| Compound | Space group | Case | Functional | WF [eV] |
|---|---|---|---|---|
| Co2NiAl3 | P3m1 | (11-20) facet, thickness t = 4.0 Å | DFT-r2SCAN | 4.35 |
| HfTiV2O8 | - | (100) film, about 10 Å thick (on the ordered crystal's own axes), with Se for the outermost O | DFT-PBEsol | 5.73 |
| Ge9C | R3m | (11-20) facet, thickness t = 5.8 Å | DFT (LDA) | 4.40 |
| YMn6Ge6 | P6/mmm | (10-11) facet, thickness t = 11.6 Å | DFT (LDA) | 4.34 |